Calculated properties

r2SCAN+rVV10 predicts that the reaction [C2H3O2]* + Ru(acac)2(CO)2 → [C2H3O2]Ru(acac)2(CO)* + CO (Ru(acac)2(CO)2 = bis(acetylacetonato)dicarbonylruthenium) at a full inhibitor layer of acetic acid (bound by AcOH + OH* → C2H3O2* + H2O; 3.4 per nm²) on amorphous SiO₂ with 4.1×10¹⁴ OH/cm² (A = 1.45 nm² per cell) (remark: not checked against measurements; one patch of a glass that a learned potential made; the separated products may be too high; the slab has a lower form) has an overall reaction energy, separated reactants to separated products of 0.67 eV.